First-principles data

ScNbSi₂ in Pmn2₁ / DFT-PBE / heat of formation -0.7 eV/atom
In₂Ga₅P₅As₂ in R3m / PET-OMat-S (machine-learned potential) / heat of formation -0.3 eV/atom
spinel zirconium(IV) nitride / PET-MAD-S 1.6 (machine-learned potential) / heat of formation -1.9 eV/atom
ordered AlAs₀.₂₅P₀.₇₅ in P-43m / PBE+D3(BJ) / heat of formation -0.6 eV/atom
Mn₂CoAu in P4/mmm / DFT-PBE (remark: not the ground state; doubtful: it includes the strain energy of another functional's geometry) / heat of formation 0.0 eV/atom
Li4AuCuSb2 in R3m / PET-MAD-S 1.6 (machine-learned potential) / heat of formation -0.5 eV/atom
Sn₃Ge₄Si₂C in Cm / MACE-MPA-0 (machine-learned potential) / heat of formation 0.3 eV/atom
lead metasilicate (PbSiO₃) in Pm-3m / PW91 (remark: doubtful: it includes the strain energy of another functional's geometry) / heat of formation -1.8 eV/atom; vs lab value: PbSiO3 (phase not stated): formation enthalpy = -1145.7 kJ/mol (298 K)